Crystal; Space group; System; Method; Average volume per atom [Å^3/atom]
GeSi₇; Cm; -; r2SCAN meta-GGA; 20.4
IrCuAl₂; Fm3̄m; -; PET-OMat-S (machine-learned potential); 13.6
K₂CdGeS₄; I4̄; -; DFT-LDA; 25.0
rock-salt SnP; -; -; SG4; 20.7
Mg2Bi2S4BrCl; Cm; -; MACE-MPA-0 (machine-learned potential); 23.9
Cs₃TlF₄; R3m; -; DFT (PBEsol); 25.7
SrCaO₂; P4/nmm; 4/4 superlattice; rigid-ion Morse (force field); 15.3
NbW₃S₂Se₆; P3m1; -; HSE06+D3(BJ); 18.7